Simulation summary

PBEsol run on W on Zr's site in a stack of orthorhombic Hf0.5Zr0.5O2 between W(001) electrodes with 6.0 more O per nm², 2.6 Å from the electrode's outer plane at interface 1, at a site bonded to 7 O, 7.5×10¹³ per cm² (remark: one site in one model; not checked against measurements) finished: formation energy at the electrode's Fermi level (against bcc W and hcp Zr) = 5.32 eV
HSE06 run on O interstitial in a monoclinic HfO₂(010) stack sandwiched between TiN(001) electrodes, with 3.7 more O atoms per nm², 1.7 Å from the electrode's outer plane at interface 1, 9.4×10¹³ per cm² (remark: one site in one model; not checked against measurements) finished: defect formation energy for electrons exchanged with the electrode Fermi level, with respect to O₂ molecules = -2.15 eV